First-principles data

| compound | symmetry | system | theory | remark | E_form [eV] |
|---|---|---|---|---|---|
| tetragonal TiTaN2 | I41/amd, #141 | v_Ti^{0}, referenced to elemental Ti | r2SCAN+rVV10 on rescaled r2SCAN geometries | not checked against measurements; the real crystal is probably full of vacancies, unlike this ideal one | 1.18 |